DFT results

compound & system & functional & remark & result \\
\hline
Ge(100) [Fd-3m] on a ZnGa2O4(100) [Fd-3m] substrate & - & r2SCAN+rVV10 & - & work of interfacial separation 1.45 J/m²; shortest interatomic distance across the interface 1.83 Å; interface dipole (ID) -0.69 eV \\
Y(0001) on IrO2(110) (rutile structure) & - & r2SCAN+rVV10 & this method failed its lab check & work of separation (WoS) 5.97 J/m²; W_ad (capped at 2γ_metal) 2.42 J/m²; equilibrium wetting angle θ_eq 0 deg \\
SrVO3 contact on diamond(111) & - & r2SCAN with HSE06 band edges & this method failed its lab check & Schottky barrier to the conduction band 3.60 eV; Schottky barrier to the valence band 1.69 eV \\
YOF(0001) [R-3m] on an AlP(111)A [F-43m] substrate & - & r2SCAN+rVV10 & - & work of interfacial separation 1.18 J/m²; shortest interatomic distance across the interface 1.87 Å; interface dipole (ID) -1.17 eV \\
SnO2(100) [P4_2/mnm] on a HfSe2(0001) [P-3m1] substrate & - & r2SCAN+rVV10 & - & work of interfacial separation 0.32 J/m²; shortest interatomic distance across the interface 3.09 Å; interface dipole (ID) 0.63 eV \\
interface of BaZrO3 with BaZr0.25Sn0.75O3 grown on BaZrO3(001) & - & a dielectric-dependent hybrid with spin–orbit coupling & - & valence band offset of BaZrO3 with respect to BaZr0.25Sn0.75O3 0.129 eV; calculated energy gap of BaZrO3 5.163 eV; calculated energy gap of BaZr0.25Sn0.75O3 4.414 eV \\
Sr2Ta2O7(010) [Cmcm] on a Ge(110) [Fd-3m] substrate & - & r2SCAN+rVV10 & - & work of interfacial separation 0.68 J/m²; shortest interatomic distance across the interface 2.10 Å; interface dipole (ID) -1.47 eV \\
substitutional B at the SiO2/Si(110) interface, Si site, abrupt interface model & 0.8×10¹⁴ per cm² & r²SCAN & a nearly equal site gives another shift; an idealized interface; this method failed its lab check & energy of segregation from the silicon interior to the interface -0.05 eV \\
Zr2Ni contact on Ge(100) & - & r²SCAN & - & interface energy E_int -0.35 J/m² \\
Ir on ZnSe(001) & - & r²SCAN & - & interface energy E_int 1.86 J/m² \\
Ta2Si contact on α-Ga2O3(0001) & - & r²SCAN & - & interface energy E_int -1.20 J/m² \\
NaF(100) [Fm-3m] on a HoAuSn(110) [F-43m] substrate & - & r2SCAN+rVV10 & - & work of interfacial separation 0.71 J/m²; shortest interatomic distance across the interface 2.23 Å; interface dipole (ID) -2.59 eV \\
VH2 contact on β-Ga2O3(001) & - & r²SCAN & - & interface energy E_int 1.39 J/m² \\
Pt3In contact on InAs(100) & - & r2SCAN with HSE06 band edges & this method failed its lab check & Schottky barrier to the conduction band -0.51 eV; Schottky barrier to the valence band 0.75 eV \\
NiGe(212)/Ge(001), H interstitial at the interface & 1.55×10¹⁴ per cm² & HSE & an idealized interface; the same calculation in r2SCAN failed its lab check & electron SBH 0.52 eV; valence-band Schottky barrier 0.22 eV \\
TaB2(0001) [P6/mmm] on a 6H SiC(0001)B substrate & - & r2SCAN+rVV10 & - & shortest interatomic distance across the interface 2.36 Å; interface dipole (ID) -0.16 eV \\
TiN(100) [Fm-3m] on a ZnS(110) [F-43m] substrate & - & r2SCAN+rVV10 & - & shortest interatomic distance across the interface 2.64 Å; interface dipole (ID) -1.19 eV \\
AgGaSe2(101) [I-42d] on a MgGeP2(101) [I-42d] substrate, lattice match 2 & - & r2SCAN+rVV10 & - & shortest interatomic distance across the interface 2.39 Å \\
V2AlC contact on c-BN(001) & - & r²SCAN & - & interface energy E_int 2.97 J/m² \\
ZnSe0.3125Te0.6875/Cd0.375Mg0.625Se on InP(001) & - & HSE06 with spin–orbit coupling & - & conduction band offset of Cd0.375Mg0.625Se with respect to ZnSe0.3125Te0.6875 -0.512 eV; valence band offset of ZnSe0.3125Te0.6875 with respect to Cd0.375Mg0.625Se 1.219 eV; calculated energy gap of ZnSe0.3125Te0.6875 1.854 eV; calculated energy gap of Cd0.375Mg0.625Se 2.562 eV \\
crystalline Mo3ZrC4 on amorphous ZrO2 with 7 O/nm² between them & - & r²SCAN & a learned potential made the glass & vacuum work function of the electrode cleaved from the insulator 5.350 eV \\
PbSe(100) [Fm-3m] on a MgF2(100) [P4_2/mnm] substrate & - & r2SCAN+rVV10 & - & work of interfacial separation 0.25 J/m²; shortest interatomic distance across the interface 3.05 Å; interface dipole (ID) -0.35 eV \\
P-6m2 NbN(10-11) on P63/mmc PtSn(10-10) & - & r2SCAN+rVV10 & - & work of interfacial separation 2.38 J/m²; shortest interatomic distance across the interface 2.37 Å; work function difference (NbN minus PtSn) -0.83 eV \\
Pa-3 MgSe2(100) on I4/mmm Bi2O2Se(101) & - & r2SCAN+rVV10 with HSE06 band edges & - & valence band offset of MgSe2 with respect to Bi2O2Se -1.06 eV \\
In in the Pd matrix (T = 550 K) & - & r²SCAN & - & free energy of grain boundary segregation -0.092 eV; ΔE_seg (deepest site) -0.151 eV; volume misfit of the solute atom 3.927 Å³ \\
film of ScTe(10-11) [P6_3/mmc] on MgO(100) [Fm-3m] & - & r2SCAN+rVV10 with HSE06 band edges & this method failed a lab check: a barrier's change between two metals on one substrate & Schottky barrier to the conduction band 1.86 eV; Schottky barrier to the valence band 4.84 eV \\
P-4m2 AlInAs2(100) [zincblende (110)] on Pbcn CaB2O4(001) & - & r2SCAN+rVV10 & - & work of interfacial separation 0.66 J/m²; shortest interatomic distance across the interface 1.81 Å; interface dipole (ID) 1.32 eV \\
TaSe2/ML MoS2 contact & - & r2SCAN+rVV10 & - & rigid work of separation 0.301 J/m²; equilibrium interlayer distance d_eq 3.372 Å; WF of the contact 5.624 eV; sheet-induced vacuum level shift -0.066 eV \\
largely disordered Ru3Ba gate electrode on HfO2, with 4.5 interfacial O atoms per nm² & - & r²SCAN & a learned potential made the glass & vacuum work function of the electrode cleaved from the insulator 2.706 eV \\
film of TaN(10-10) [P-6m2] on InN(11-20) [P6_3mc] & - & r2SCAN+rVV10 with HSE06 band edges & this method failed a lab check: a barrier's change between two metals on one substrate & Schottky barrier to the conduction band -0.89 eV; Schottky barrier to the valence band 1.57 eV \\
Si3N4(10−10) (α-silicon nitride structure) with an Al(111) overlayer & - & r2SCAN+rVV10 & - & interlayer distance at the interface 2.23 Å \\
Zr-ended SrZrO3(101) (orthorhombic perovskite type) with a Ta(110) overlayer & - & r2SCAN+rVV10 & - & interlayer distance at the interface 2.21 Å \\